With r2SCAN+rVV10, we obtain for a sheet of BiSb3Se4Te2 (Pm, monoclinic) (2L) an E_vac − E_VBM of 5.36 eV.